Calculated properties

r2SCAN + SOC run on La₂Ni₁₅Ag₂ in R3̄m finished: La orbital moment for magnetization along the c axis = -0.011 Bohr magnetons, orbital moment of La for a-axis magnetisation = -0.008 Bohr magnetons
r2SCAN + SOC run on C₆H₁₆Br₆N₄O₄Re in P1̄ finished: orbital moment per Re atom for M ∥ [−0.53 1 0.22] = -0.055 Bohr magnetons, orbital moment per Re atom for M ∥ [−0.47 −0.38 1] = -0.054 Bohr magnetons